First-principles data

RbBrCl2 (space group R-3m) by DFT (PBEsol) (remark: without LO-TO splitting) -> top optical phonon 276 cm⁻¹
trigonal AlB₂N₃ (space group P3m1), -1% biaxial strain in the (11-20) plane by DFT (PBEsol) (remark: without LO-TO splitting) -> top optical phonon 1184 cm⁻¹
orthorhombic Na₂PtSe₂ (space group Cmc2₁), +2.4% uniaxial strain along [010] by HSE06 hybrid DFT (remark: without LO-TO splitting) -> top optical phonon 230 cm⁻¹
orthorhombic HfMoSi (space group Ima2) by DFT (PBEsol) (remark: without LO-TO splitting) -> top optical phonon 412 cm⁻¹
rhombohedral La₂CoSn (space group R3m) by HSE06 hybrid DFT (remark: without LO-TO splitting) -> top optical phonon 190 cm⁻¹
KIrS2 (space group P63/mmc) by DFT (PBEsol) (remark: without LO-TO splitting) -> top optical phonon 349 cm⁻¹
antiperovskite Y₃TlC by DFT-LDA (remark: without LO-TO splitting) -> top optical phonon 313 cm⁻¹
tetragonal ordered LaAs₀.₅Sb₀.₅ (space group P4/mmm) by DFT (PBEsol) (remark: without LO-TO splitting) -> top optical phonon 158 cm⁻¹
orthorhombic CaYCu₂Ga₄ (space group Amm2) by PET-OMat-S (machine-learned potential) (remark: without LO-TO splitting) -> top optical phonon 214 cm⁻¹
MgGeP2 (space group I-42d), +2% biaxial strain in the (100) plane, other dimensions held by HSE06 hybrid DFT (remark: without LO-TO splitting) -> top optical phonon 373 cm⁻¹
rock-salt MgSe, +3% biaxial strain in the (110) plane by DFT (PBEsol) (remark: without LO-TO splitting) -> top optical phonon 179 cm⁻¹
monoclinic SnHf₂S₂Se₄ (space group C2) by rVV10 (remark: without LO-TO splitting) -> top optical phonon 281 cm⁻¹